Computed values

At the HSE06@PBE level, the (11-20) InAlPAs surface (space group R3m, rhombohedral) (8.2 Å thick) shows a theoretical bandgap energy of 1.93 eV. According to PBE+D3(BJ), a phosphorus dopant on a sulfur site (PS) in orthorhombic SiS2 (site fraction 1/24) has a lattice parameter a of 5.272 Å, a length of lattice vector b of 9.709 Å, a lattice parameter c of 5.526 Å, an avg. dopant–NN distance (2 neighbors) of 2.236 Å and a relative change in volume per atom of -0.412 %. According to DFT-PBE, a bismuth dopant on a tellurium site (BiTe) (site 2 of 4) in Sb2Te3 (space group Immm, orthorhombic) (16.7% Bi doping) has a density of states within about 0.4 eV of the Fermi energy of 0.556 states/eV per atom. According to DFT-PBEsol, the (0001) β-Si3N4 surface (7.3 Å thick) has a γ_surf of 2.92 J m⁻². Experiment gives Si3N4 (phase not stated) a mean surface energy of 1.8 J/m² (powder, clean, not oxidised). At the PBE+D3(BJ) level, the (11-20) MgSiO3 surface (space group R3c, rhombohedral) (9.7 Å thick) shows a theoretical bandgap energy of 3.68 eV. In the lab, bulk MgSiO3 (enstatite, Pbca) shows a band gap of 8.8 eV (300 K, normal-incidence specular reflectance). At the DFT-PBEsol level, ZnCdC2O6 (space group R-3) shows a static k value of 9.8. According to DFT-PBEsol, the (001) surface of rutile WO2 (space group P42/mnm) (5.3 Å film) has a γ_surf of 1.53 J m⁻². At the PW91 level, a fluorine substitutional (FC) in a sheet of C (site fraction 1/32) shows a WF of 4.81 eV. At the PET-OMAD-S (machine-learned potential) level, TiNbGe2 (space group Cmmm) (remark: without LO-TO splitting) shows a highest optical phonon frequency at Γ of 295 cm-1. According to r2SCAN+D3(BJ), the (100) SiO2 surface (space group P21, monoclinic) (13.0 Å thick) (remark: doubtful: it includes the strain energy of another functional's geometry) has a γ_surf of 1.96 J m⁻². In experiments on SiO2 (phase not stated), the mean surface energy is 0.287 J/m². At the PET-OMat-S (machine-learned potential) level, a neutral vacancy on the antimony sublattice (VSb) (next to 1 Al and 3 In) in InAlSb2 (space group P3m1, trigonal) (36-atom host supercell, chemical potentials taken from the elemental phases) shows a formation enthalpy of 2.04 eV. According to DFT-PBEsol, a neutral vacancy on the aluminum sublattice (VAl) in AlGaF6 (space group P4/mmm, tetragonal) (32 atoms per supercell) has a total spin moment per cell of 3 μB and a highest spin moment of any atom of 0.333 μB. According to MACE-MPA-0 (machine-learned potential), Cs4Si2As3P (space group Cm) has a Hill shear modulus of 8.40 GPa, a Hill Young's modulus E_H of 22.47 GPa, an ω_max(Γ) of the simulation cell of 406.4 cm-1, an alloy formation enthalpy from the Ibam parent compounds Cs2SiP2 and Cs2SiAs2 of 0.835 meV/atom, a Poisson's ratio (Voigt–Reuss–Hill average) of 0.337 and a polycrystalline longitudinal sound velocity of 2.925 km s⁻¹. According to optB88-vdW, the (0001) Rh3Si2 surface (space group P-3m1, trigonal) (20.2 Å thick) has a density of states within about 0.2 eV of the Fermi energy of 0.404 states/eV per atom. At the PBE+D3(BJ) level, a sheet of Hf3S3Te2Se (space group P31m, trigonal) (number of layers: 2) shows a cleavage energy of 0.43 J m⁻². According to MACE-MPA-0 (machine-learned potential), a neutral vacancy on the boron sublattice (VB) in InBAl2Sb4 (space group Pmm2, orthorhombic) (32-atom host supercell, chemical potentials taken from the elemental phases) has a formation enthalpy of -0.65 eV.